Calculated properties

## hydroxylated α-Al2O3(0001), with 15.3 bridging OH per nm², In atom (in C2H6In; bonded to 2 C, and to 2 O of the surface) of the adsorbed product of the step O-H* + InMe3 → O-InMe2* + CH4, coverage 0.73 per nm²
PBEsol ΔSCF on r2SCAN+rVV10 geometries results
remark: its lab check passed, but had no case like this; its calibration, in a metal, may not carry over; the product may have lower forms
binding energy E_b of the indium 3d5/2 level with respect to the vacuum level of the surface without adsorbates (calibrated to one measured line): 448.75 eV

## bare bixbyite In2O3(111), surface In atom (bonded to 4 O, and to Cl of the adsorbate; 1.0 Å below the adsorbate-free surface's top heavy atom) beside reacted MoO2Cl2 (split into ClMoO2 (on In and O) and Cl (on In)), coverage 0.56 per nm²
r2SCAN ΔSCF on r2SCAN+rVV10 geometries results
remark: its lab check passed, but had no case like this; its calibration, in a metal, may not carry over; other products may be lower
binding energy E_b of the indium 3d5/2 level with respect to the vacuum level of the surface without adsorbates (calibrated to one measured line): 449.92 eV

## bare a-InGaZnO4 surface, surface In atom (bonded to 4 O, and to Cl of the adsorbate; 1.2 Å below the adsorbate-free surface's top heavy atom) beside intact adsorbed HfCl4, at a coverage of 0.86/nm²
HSE06 ΔSCF on r2SCAN+rVV10 geometries results
remark: its lab check passed, but had no case like this; one small patch, and a learned potential made the glass; its calibration, in a metal, may not carry over
binding energy E_b of the indium 3d5/2 level with respect to the vacuum level of the surface without adsorbates (calibrated to one measured line): 450.78 eV

## bare NiAl (110) substrate, In atom (in C2H6In; bonded to 2 C, and to 2 Ni and 2 Al of the surface) of reacted InMe3 (split into C2H6In (on Al and Ni) and CH3 (on Al and Ni)), at a coverage of 1.08/nm²
r2SCAN ΔSCF on r2SCAN+rVV10 geometries results
remark: its lab check passed, but had no case like this; its calibration, in a metal, may not carry over; other products may be lower
In 3d5/2 core-level binding energy (CLBE, Fermi-level reference, aligned to one measured peak): 443.64 eV